First-principles data

formula, symmetry, case, expt., method, remark, result
Mo6NbTa, "P4/mmm, #123", -, -, MS2, -, density of electronic states g(E) within roughly 0.2 eV on either side of the Fermi level 0.488 states/eV per atom
LiSi2As3, "Imm2, #44", keeping the LiSi2P3 lattice, -, DFT (r2SCAN), -, lowest zone-center optical phonon frequency (negative if imaginary) 38.63 cm-1
PtSeSO8, "Cm, #8", (010) plane strained biaxially by +1.6%, -, rev-vdW-DF2, -, computed min. direct gap 1.825 eV
ZrNb3S5Te3, "P3m1, #156", -, -, rVV10, -, E_form -0.94 eV/atom
Ga4AsP3, "P-43m, #215", -, -, r2SCAN+D3(BJ), -, E_form -0.48 eV/atom
NbTi2Sb, "Ama2, #40", -, -, DFT (r2SCAN), doubtful, electron-phonon coupling strength λ 1.378; conduction-electron mean free path at 300 K 0.914 nm
TlCaSeI, "R3m, #160", -, -, r2SCAN+rVV10, -, lowest zone-center optical phonon frequency (negative if imaginary) 47.56 cm-1
In2CdSiAs2P2, "Fmm2, #42", -, -, DFT (r2SCAN), -, mean atomic volume 24.8 A^3/atom
Mo3Ru2N5, "P-6m2, #187", -, -, optB88-vdW, doubtful: it includes the strain energy of another functional's geometry, E_form -0.08 eV/atom
V2ZrTiSi2, "I4mm, #107", -, -, MACE-MPA-0 (machine-learned potential), -, Hill shear modulus 77.14 GPa; VRH Young's modulus 195.1 GPa; stiffness matrix element C11 189.2 GPa; stiffness matrix element C12 132.4 GPa; stiffness matrix element C13 81.50 GPa; stiffness matrix element C33 275.6 GPa
Mg2Rh3In, Cmmm, -, -, HSE12s, -, B0 146 GPa
AgCu3Cl4, "I-42m, #121", (001) plane strained biaxially by -1.6%, -, r2SCAN+D4, -, mean atomic volume 20.5 A^3/atom
ScPb, Cmcm, -, -, DFT (LDA), -, mean atomic volume 23.8 A^3/atom
Zn2PdNiAs2, "P-4m2, #115", under uniaxial strain of -0.75% in the [100] direction, -, BEEF-vdW, -, "density of electronic states g(E) within roughly 0.2 eV on either side of the Fermi level 0.369 states/eV per atom; strain energy 0.091 meV atom⁻¹; uniaxial stress (+ tensile, − compressive) -0.344 GPa"
Cd2SiS4, "I-42m, #121", under uniaxial strain of +2% in the [100] direction, -, PET-OMat-S (machine-learned potential), -, mean atomic volume 25.7 A^3/atom
Rh2W, "Immm, #71", -, -, DFT (PBEsol), -, bulk resistivity at room temperature 19.2 uOhm cm
ZnAg3La4, "P4/mmm, #123", at a pressure of 2 GPa, -, DFT (r2SCAN), -, mean atomic volume 26.5 A^3/atom
Sr3Ag2Mg2P4, P-3m1, "+2% biaxial strain in the (10-10) plane, other dimensions held", -, CAM-B3LYP, -, computed electronic band gap 3.35 eV
CdPSeO2, "C2/m, #12", -, -, HSE06+D3, -, lowest zone-center optical phonon frequency (negative if imaginary) 18.77 cm-1
AcRbSe2, "P6_3/mmc, #194", -, -, SevenNet-0 (machine-learned potential), -, mean atomic volume 37.4 A^3/atom
LuLiSTe, "P3m1, #156", -, -, mBEEF, -, mean atomic volume 25.1 A^3/atom
Mg4Te3S, "P-43m, #215", -, -, DFT (PBEsol), -, "average high-frequency dielectric constant 5.358; mean κ_lat (T = 300 K) 6.931 W m-1 K-1; κl,avg (300 K, no isotope scattering) 7.297 W m-1 K-1; static refractive index n(0) averaged over directions 2.315; linear birefringence (e-ray index minus o-ray index) 0.000"
Pt2As, "I4/mmm, #139", -, -, DFT (LDA), -, E_form -0.13 eV/atom
ZnV3C2, "P6_3/mmc, #194", -, -, DFT (r2SCAN), -, E_form -0.54 eV/atom
Rh5Mg, Cmmm, -, -, PET-OMAD-S (machine-learned potential), without LO-TO splitting, ω_max(Γ) 322 cm-1
InGaBP3, P3m1, +1% biaxial strain in the (0001) plane, -, DFT (PBEsol), -, computed electronic band gap 0.17 eV
BiCaAsO6, "P312, #149", -, -, DFT (r2SCAN), -, hole conductivity effective mass (directional harmonic mean) 3.919 mₑ
pseudobrookite-type aluminum titanate, -, under uniaxial strain of -2.4% in the [010] direction, "unstrained Al2TiO5 (Cmcm): refractive index 2.025 (at 589 nm, least principal value)", DFT (r2SCAN), -, lowest zone-center optical phonon frequency (negative if imaginary) 178.1 cm-1; average high-frequency dielectric constant 3.849; static refractive index n(0) averaged over directions 1.962
ZnCuPt2, "Pmmm, #47", -, -, MACE-MPA-0 (machine-learned potential), -, B0 173 GPa
CuAu-ordered copper aluminum diselenide, -, under uniaxial strain of -0.8% in the [110] direction, -, vdW-DF-cx, -, "strain energy 0.194 meV atom⁻¹; uniaxial stress (+ tensile, − compressive) -0.348 GPa"
Hf2Ni2AlSb, I-42d, -, -, PBEsol+DMFT, -, long-time d-shell moment in the paramagnet (maximum over sites) 0.001 Bohr magnetons; highest instantaneous on-site magnetic moment of the d electrons 1.008 Bohr magnetons
In4P3Sb, "Amm2, #38", (100) plane strained biaxially by +0.75%, -, r2SCAN+D4, -, mean atomic volume 28.0 A^3/atom